BaB<sub>2</sub>O<sub>4</sub> (Pbcn) was studied in DFT-r2SCAN, where its ρ<sub>calc</sub> equals 3.75 g/cm³, its decomposition energy ΔE<sub>d</sub> (compound minus competing phases) equals 11 meV/atom and its cohesive energy per atom equals 6.54 eV/atom. Experimentally, BaB2O4 (β, R3c) has a density of 3.85 g/cm³ (single crystal).
Within r²SCAN+rVV10, La<sub>12</sub>Sn<sub>5</sub>Se<sub>28</sub> (P1) is found to have a ρ<sub>calc</sub> of 5.91 g/cm³, a decomposition energy ΔE<sub>d</sub> (compound minus competing phases) of 22 meV/atom and a cohesive energy per atom of 4.92 eV/atom.
Within r²SCAN+U+rVV10, CdNi<sub>2</sub>O<sub>4</sub> (I4<sub>1</sub>/amd) is found to have a ρ<sub>calc</sub> of 6.42 g/cm³ and a decomposition energy ΔE<sub>d</sub> (compound minus competing phases) of 38 meV/atom.
KLaSiO<sub>4</sub> (Pnma) was studied in DFT-r2SCAN, where its ρ<sub>calc</sub> equals 4.61 g/cm³, its decomposition energy ΔE<sub>d</sub> (compound minus competing phases) equals -32 meV/atom and its cohesive energy per atom equals 6.17 eV/atom.
Zr<sub>3</sub>B<sub>4</sub> (Immm) was studied in DFT-r2SCAN, where its ρ<sub>calc</sub> equals 6.20 g/cm³, its cohesive energy per atom equals 6.85 eV/atom and its density of states at the Fermi level equals 0.41 per eV per atom.
HfTeSe<sub>4</sub> (Cmc2<sub>1</sub>) was studied in r²SCAN+D4, where its ρ<sub>calc</sub> equals 6.12 g/cm³ and its decomposition energy ΔE<sub>d</sub> (compound minus competing phases) equals 22 meV/atom.
L12 ZrPt3 (Pm-3m) was studied in DFT-r2SCAN, where its ρ<sub>calc</sub> equals 17.27 g/cm³, its decomposition energy ΔE<sub>d</sub> (compound minus competing phases) equals 14 meV/atom, its cohesive energy per atom equals 6.77 eV/atom and its density of states at the Fermi level equals 0.11 per eV per atom.
TaPtTe<sub>5</sub> (Cmcm) was studied in rev-vdW-DF2, where its ρ<sub>calc</sub> equals 8.57 g/cm³, its decomposition energy ΔE<sub>d</sub> (compound minus competing phases) equals -4 meV/atom and its density of states at the Fermi level equals 0.23 per eV per atom.
In<sub>2</sub>TeSe<sub>4</sub> (I4/m) was studied in r²SCAN+rVV10, where its ρ<sub>calc</sub> equals 5.59 g/cm³, its decomposition energy ΔE<sub>d</sub> (compound minus competing phases) equals -4 meV/atom and its cohesive energy per atom equals 3.13 eV/atom.
Within r²SCAN+rVV10, AuGa15Se40 (P1) is found to have a ρ<sub>calc</sub> of 5.08 g/cm³, a decomposition energy ΔE<sub>d</sub> (compound minus competing phases) of 39 meV/atom and a cohesive energy per atom of 3.24 eV/atom.
Ba<sub>4</sub>Nb<sub>4</sub>O<sub>11</sub> (P4/mmm) was studied in DFT-r2SCAN, where its ρ<sub>calc</sub> equals 6.61 g/cm³, its decomposition energy ΔE<sub>d</sub> (compound minus competing phases) equals 83 meV/atom, its cohesive energy per atom equals 6.36 eV/atom and its density of states at the Fermi level equals 0.22 per eV per atom.
A15 Ti3Ir (Pm-3n) was studied in DFT-r2SCAN, where its ρ<sub>calc</sub> equals 8.90 g/cm³, its decomposition energy ΔE<sub>d</sub> (compound minus competing phases) equals -30 meV/atom, its cohesive energy per atom equals 5.89 eV/atom and its density of states at the Fermi level equals 0.94 per eV per atom.
PrRh2Ge2 (I4/mmm) was studied in DFT-r2SCAN, where its ρ<sub>calc</sub> equals 8.94 g/cm³, its decomposition energy ΔE<sub>d</sub> (compound minus competing phases) equals -63 meV/atom and its density of states at the Fermi level equals 0.54 per eV per atom.
CaPtIn (Pnma) was studied in r²SCAN+rVV10, where its ρ<sub>calc</sub> equals 8.78 g/cm³, its decomposition energy ΔE<sub>d</sub> (compound minus competing phases) equals -29 meV/atom, its cohesive energy per atom equals 4.58 eV/atom and its density of states at the Fermi level equals 0.42 per eV per atom.
Li<sub>2</sub>Mg<sub>2</sub>Si<sub>4</sub>O<sub>11</sub> (P-1) was studied in DFT-r2SCAN, where its ρ<sub>calc</sub> equals 2.86 g/cm³, its decomposition energy ΔE<sub>d</sub> (compound minus competing phases) equals 13 meV/atom and its cohesive energy per atom equals 5.92 eV/atom.
GaGeO<sub>3</sub> (P-31m) was studied in DFT-r2SCAN, where its ρ<sub>calc</sub> equals 5.05 g/cm³, its decomposition energy ΔE<sub>d</sub> (compound minus competing phases) equals 46 meV/atom and its cohesive energy per atom equals 4.82 eV/atom.
Within DFT-r2SCAN, Sc<sub>2</sub>Co<sub>3</sub>Si (P6<sub>3</sub>/mmc) is found to have a ρ<sub>calc</sub> of 5.90 g/cm³, a decomposition energy ΔE<sub>d</sub> (compound minus competing phases) of 15 meV/atom, a cohesive energy per atom of 5.00 eV/atom and a density of states at the Fermi level of 0.68 per eV per atom.
Within DFT-r2SCAN, Heusler Pd<sub>2</sub>MnSb (Fm-3m) is found to have a ρ<sub>calc</sub> of 9.66 g/cm³, a decomposition energy ΔE<sub>d</sub> (compound minus competing phases) of 40 meV/atom, a cohesive energy per atom of 3.93 eV/atom and a density of states at the Fermi level of 0.33 per eV per atom.
GeSiTe<sub>3</sub> (C2/c) was studied in r²SCAN+rVV10, where its ρ<sub>calc</sub> equals 4.56 g/cm³, its decomposition energy ΔE<sub>d</sub> (compound minus competing phases) equals 44 meV/atom and its cohesive energy per atom equals 3.29 eV/atom.
Within r²SCAN+rVV10, WC-type ZrSe (P-6m2) is found to have a ρ<sub>calc</sub> of 7.09 g/cm³, a decomposition energy ΔE<sub>d</sub> (compound minus competing phases) of -154 meV/atom, a cohesive energy per atom of 5.93 eV/atom and a density of states at the Fermi level of 0.08 per eV per atom.
InGaN2 (I-42d) was studied in DFT-r2SCAN, where its ρ<sub>calc</sub> equals 6.62 g/cm³, its decomposition energy ΔE<sub>d</sub> (compound minus competing phases) equals 33 meV/atom and its cohesive energy per atom equals 4.05 eV/atom.
Within DFT-r2SCAN, AgCoS<sub>2</sub> (I-42d) is found to have a ρ<sub>calc</sub> of 4.87 g/cm³, a cohesive energy per atom of 3.64 eV/atom and a density of states at the Fermi level of 0.652 per eV per atom.
Within r²SCAN+U, KV4O9 (Pc) is found to have a ρ<sub>calc</sub> of 3.24 g/cm³ and a decomposition energy ΔE<sub>d</sub> (compound minus competing phases) of 57 meV/atom.
CaIrO3 (Pnma) was studied in DFT-r2SCAN, where its ρ<sub>calc</sub> equals 8.15 g/cm³, its decomposition energy ΔE<sub>d</sub> (compound minus competing phases) equals 39 meV/atom, its cohesive energy per atom equals 5.41 eV/atom and its density of states at the Fermi level equals 0.32 per eV per atom.